Calculated properties

Compound, Space group, Case, Theory, Remark, Ideal hydrostatic tensile strength (estimated at r2SCAN's peak strain) [GPa]
SiC, F-43m, in hydrostatic tension, HSE06 on r²SCAN geometries, not checked against measurements, 41.8